Calculated properties

Formula  Space group  Case  Functional  Result
ScAl7N8  Cm  K on Al's site, an ordered alloy, on the 2a site with 4 N neighbours at a mean 1.91 Å  r2SCAN meta-GGA  nearest-neighbor K-N distance (charge state -1) 2.33 Å; Δr(K) from the lattice site, q = -1 0.21 Å; nearest-neighbor K-N distance (charge state -2) 2.38 Å; Δr(K) from the lattice site, q = -2 0.09 Å
silicon carbodiimide nitride  No. 41  K_Si  HSE06 hybrid DFT  nearest-neighbor K-N distance (charge state -2) 2.53 Å; Δr(K) from the lattice site, q = -2 1.61 Å; nearest-neighbor K-N distance (charge state -3) 2.50 Å; Δr(K) from the lattice site, q = -3 1.34 Å